{"compound": "SrPdPt", "space_group": "Imma, orthorhombic", "method": "r2SCAN+rVV10", "remark": "doubtful: it includes the strain energy of another functional's geometry", "alloy formation enthalpy from the Fd-3m parent compounds SrPt2 and SrPd2 [meV atom⁻¹]": -10.55}